Calculations on gaseous Ti(SiH3)4⁺ (doublet, rearranged, cation of: tetrakis(silyl)titanium) with ωB97X-D3(BJ) yield a closest Ti-Si distance of 2.487 angstrom.